First-principles data

| Compound | Space group | System | Method | Calculated band gap [eV] |
|---|---|---|---|---|
| C2TaV | P-6, No. 174 | (11-20) biaxial strain, ε = -1.2% | DFT (PBE) | 0.00 |
| cubic PbTiO3 | Pm-3m | started as Pmmm | PBE0 | 3.41 |
| MgCdSnGeO6 | R3 | - | HSE06@PBE | 3.18 |
| Al4TaC4 | P-3m1 | - | rev-vdW-DF2 | 0.00 |
| MoWO5 | I4mm | at 3 GPa | HSEsol | 0.00 |
| CuGa2SnN4 | P-6m2 | - | r2SCAN meta-GGA | 0.00 |
| AgGa2LiS4 | I-42m, No. 121 | +2.4% biaxial strain in (001), no Poisson relaxation | rSCAN | 1.70 |
| Au2In2O3S3 | C2, No. 5 | - | HSE06@PBE | 0.97 |